DFT results

Task: estimate the rMS-RPBEl result for ZrLuN$_{2}$ (P4/mmm, #123).
Answer: volume 12.7 Å^3/atom

Q: What does MS-B86bl give for Nb3MoAl2B2 (P3m1)?
A: The volume is 14.9 Å^3/atom.

Task: estimate the HSE result for PdNiPt$_{10}$ (Cm, #8).
Answer: theoretical bandgap 0.00 eV

Task: estimate the GGA-PBEsol result for NiCo$_{5}$Fe$_{2}$ (I4/mmm, #139) (-2% [001] uniaxial strain).
Answer: strain energy E$_{s}$ 1.920 meV per atom and tension-positive uniaxial stress -2.688 GPa

Q: What does PET-MAD-S 1.6 (machine-learned potential) give for Ba2CdSe2F2 (P-4m2) (+2.4% shear strain between [100] and [001])?
A: The strain energy E$_{s}$ is 1.434 meV per atom and the shear stress σ$_{s}$ is 0.757 GPa.

Q: What does GGA-PBEsol give for HfMn$_{2}$TeO$_{8}$ (Cmmm, #65)?
A: The modulus of rigidity (Hill average) is 93.03 GPa, the Young's modulus E in the Hill approximation is 242.6 GPa, the maximum atom-resolved spin moment is 2.850 Bohr magnetons, the ν$_{H}$ is 0.304, the longitudinal sound velocity v$_{l}$ (polycrystalline) is 6.967 km s⁻¹ and the polycrystalline shear wave velocity is 3.697 km s⁻¹.

Q: What does r²SCAN give for AlPt$_{12}$Fe$_{3}$ (P4/mmm, #123) (remark: not the ground state)?
A: The magnetic moment is 0.91 Bohr magnetons per atom.

Q: What does r²SCAN give for Ti6CoS2 (P-62m)?
A: The volume is 14.4 Å^3/atom.

Q: What does WC give for FeCaOS (Cmc2$_{1}$, #36)?
A: The maximum atom-resolved spin moment is 3.319 Bohr magnetons.

Task: estimate the MACE-MPA-0 (machine-learned potential) result for Nb$_{8}$Si (I4/mmm, #139).
Answer: lowest zone-center optical phonon frequency (negative if imaginary) 88.40 cm^-1

Q: What does WC give for FeYSrBaO$_{6}$ (F$\bar{4}$3m, #216)?
A: The maximum atom-resolved spin moment is 2.273 Bohr magnetons.

Q: What does DFT-LDA give for Ru$_{5}$IrTaTi (Pmm2, #25)?
A: The theoretical bandgap is 0.00 eV.

Task: estimate the WC result for AgNiSn (F-43m).
Answer: volume 17.8 Å^3/atom

Task: estimate the GGA-PBEsol result for Ni$_{2}$Fe$_{3}$ (R$\bar{3}$m, #166) (remark: doubtful).
Answer: heat of formation 0.04 eV atom⁻¹

Q: What does GGA-PBEsol give for Ta5WRu4 (P4/mmm) (remark: doubtful: the cell is unstable against strain in DFT)?
A: The elastic stiffness constant C$_{11}$ is 280.8 GPa, the elastic stiffness constant C$_{12}$ is 319.9 GPa, the elastic stiffness constant C$_{13}$ is 206.7 GPa, the elastic stiffness constant C$_{33}$ is 399.6 GPa and the elastic stiffness constant C$_{44}$ is 90.59 GPa.

Q: What does PBEsol+DMFT give for CuHgBeS$_{3}$ (Imm2, #44)?
A: The maximum PM-phase persistent d-shell moment is 0.033 Bohr magnetons, the maximum instantaneous local moment of a d shell is 0.478 Bohr magnetons and the quasiparticle mass renormalisation is 1.021.

Task: estimate the SevenNet-l3i5 (machine-learned potential) result for PbRuSr$_{2}$O$_{6}$ (P4/mmm, #123).
Answer: heat of formation -1.64 eV atom⁻¹

Task: estimate the r2SCAN+rVV10 result for Sc$_{2}$K$_{2}$O$_{2}$TeS (Pmm2, #25) (with the lattice vectors of K$_{2}$Ga$_{2}$O$_{2}$TeS).
Answer: average DOS within approximately ±0.2 eV of the Fermi level 0.222 states/eV per atom

Q: What does EAM (force field) give for Cu$_{3}$Pt$_{2}$Ni (Pmmm, #47)?
A: The lowest zone-center optical phonon frequency (negative if imaginary) is 47.76 cm^-1.

Q: What does r²SCAN give for GaHgSbTe (R3m, #160)?
A: The volume is 32.0 Å^3/atom.

Task: estimate the M06-SX result for CdSr$_{2}$H$_{6}$ (P$\bar{3}$m1, #164).
Answer: theoretical direct band gap 2.994 eV and hole effective mass (harmonic mean over directions) 0.422 m_0

Q: What does B1WC give for SnSiO4 (Cmmm)?
A: The theoretical bandgap is 3.96 eV.

Task: estimate the r2SCAN-L result for Ag$_{2}$AuMg$_{3}$ (P4/mmm, #123).
Answer: volume 18.0 Å^3/atom

Task: estimate the GGA-PBEsol result for AlCo$_{6}$ (R$\bar{3}$, #148) (P = 1.5 GPa).
Answer: magnetic moment 1.30 Bohr magnetons per atom